Simulation summary

With r2SCAN+rVV10, we obtain for a gain peak (mostly the Si-H stretch of SiH bonded to three Si) in the infrared difference spectrum (after less before, reacting groups only, field normal to the surface, 20 cm-1 line width) of the step Si-H* + MoO2Cl2 → Si-MoO2Cl* + HCl on H-terminated Si(110) (one H per surface Si atom) (1.3 nm² surface cell) (remark: the product may have lower forms) a vibrational frequency in the harmonic approximation of 2179 cm-1.